{"compound": "CoNiSi8Ti2", "space_group": "Cmmm", "system": "Ni_Si^0 (next to 2 Co, 4 Si and 2 Ti), 24-atom cell, from the pure elements", "method": "DFT (PBEsol)", "remark": "doubtful: it includes the strain energy of another functional's geometry", "E_f [eV]": 1.1}
{"compound": "Pt", "space_group": "Fm-3m", "system": "neutral O interstitial, 27-atom cell, from the pure elements", "method": "MACE-MPA-0 (machine-learned potential)", "E_f [eV]": 1.7}
{"compound": "K5Cl3Br2", "space_group": "C2/m", "system": "neutral Br-on-Cl antisite (site 2 of 2), 30-atom cell, from the pure elements", "method": "DFT (PBE)", "remark": "doubtful", "E_f [eV]": 0.3}
{"compound": "NbSe4W", "space_group": "P-6m2", "system": "V_Nb^0, 24-atom cell, from the pure elements", "method": "DFT (PBE)", "remark": "doubtful: it includes the strain energy of another functional's geometry", "E_f [eV]": 3.9}
{"compound": "HfPtSe6Sn", "space_group": "P3m1", "system": "V_Hf^0, 36-atom cell, from the pure elements", "method": "MACE-MPA-0+D3(BJ) (machine-learned potential)", "E_f [eV]": 6.3}
{"compound": "rhombohedral Sb", "space_group": "R-3m", "system": "V_Sb^0, 32-atom cell, from the pure elements", "experiment": "Sb (rhombohedral, R-3m): vacancy formation energy = 1.4 eV", "method": "MACE-MPA-0 (machine-learned potential)", "E_f [eV]": 1.1}
{"compound": "lacunar spinel GaSe8Ta4", "system": "V_Se^0 (4-fold site), 26-atom cell, from the pure elements", "method": "SevenNet-l3i5 (machine-learned potential)", "E_f [eV]": 2.6}
{"compound": "Au5CuSn6", "space_group": "C2/m", "system": "neutral Sn vacancy (next to 6 Au), 36-atom cell, from the pure elements", "method": "MACE-MPA-0 (machine-learned potential)", "E_f [eV]": 1.1}
{"compound": "GaBSb2", "space_group": "P-4m2", "system": "neutral Sb interstitial, 32-atom cell, from the pure elements", "method": "DFT (PBEsol)", "E_f [eV]": 2.6}
{"compound": "NiGa2S4", "system": "neutral Ga vacancy in a sheet, 28-atom cell, from the pure elements", "method": "DFT (PBE)", "E_f [eV]": 2.7}
{"compound": "ordered In0.5Ga0.5AlO3", "space_group": "R3", "system": "V_Ga^0, 40-atom cell, from the pure elements", "method": "DFT (PBEsol)", "remark": "doubtful: it includes the strain energy of another functional's geometry", "E_f [eV]": 9.0}
{"compound": "C2SiTi3", "space_group": "P6_3/mmc", "system": "V_C^0, 48-atom cell, from the pure elements", "method": "DFT (LDA)", "remark": "doubtful: it includes the strain energy of another functional's geometry", "E_f [eV]": 2.5}
{"compound": "Li4Mg2SiSn", "space_group": "Cmm2", "system": "neutral Li vacancy (site 1 of 5), 32-atom cell, from the pure elements", "method": "LAK", "remark": "doubtful: it includes the strain energy of another functional's geometry", "E_f [eV]": 0.2}
{"compound": "Bi2GeTe4", "space_group": "R-3m", "system": "Bi_Te^0 (3-fold site), 28-atom cell, from the pure elements", "method": "rVV10", "E_f [eV]": 0.7}
{"compound": "HfZrO4", "space_group": "I41/a", "system": "neutral O interstitial, 24-atom cell, from the pure elements", "method": "DFT (PBE)", "E_f [eV]": 2.0}
{"compound": "pyrochlore Ge2In2O7", "system": "V_Ge^0, 44-atom cell, from the pure elements", "method": "r2SCAN+D3(BJ)", "E_f [eV]": 12.3}